Within WC, HfPtCu4 [F-43m] is found to have an average DOS within approximately ±0.2 eV of the Fermi level of 0.436 states/eV per atom. Nb$_{3}$Al$_{5}$ [No. 42] was studied in SCAN, where its computed band gap E$_{g}$ equals 0.00 eV.